DFT results

DFT-r2SCAN gives Ag₄MgZn₄ [I4/mmm] a Fermi velocity vF (rms) of 1.33 ×10⁶ m/s, a logarithmic average phonon frequency ω_log of 10 meV, a λ-weighted rms phonon frequency √⟨ω²⟩ of 14 meV, a λ⟨ω²⟩ of 70 meV², a phonon energy at which the cumulative electron-phonon coupling λ(ω) reaches half its total of 11 meV and an energy of the highest-frequency phonon mode of 33 meV.
DFT-PBEsol gives Co2Ni [Cmcm] a room-temperature resistivity of 2 μΩ·cm.
DFT-r2SCAN gives Sr2MgMoO6 [I4/m] (at 300 K) a phonon thermal conductivity along the a axis of 2.4 W/m·K, a b-axis lattice thermal conductivity of 2.4 W/m·K and a c-axis lattice thermal conductivity of 2.6 W/m·K.
r2SCAN + spin-orbit coupling gives holes in Cs2KSmCl6 [Fm-3m] a max. power factor/τ (T = 300 K) of 20 ×10¹⁰ W/(m K² s), a max. power factor/τ (T = 600 K) of 24 ×10¹⁰ W/(m K² s) and a max. power factor/τ (T = 900 K) of 24 ×10¹⁰ W/(m K² s).